DFT results

clean (111) surface of iridium, surface Ir atom (bonded to H and 9 Ir, and to C of the adsorbate; level with the adsorbate-free surface's top heavy atom) beside reacted BMe3 (split into C2H6B (on Ir) and CH3 (on Ir)), at a coverage of 0.98/nm²
functional: r2SCAN on r2SCAN+rVV10 geometries
remark: other products may be lower
Q_Bader of Ir (ground state): 0.02 e
final-state partial charge on Ir from Bader analysis, including the charge of the core hole: -0.14 e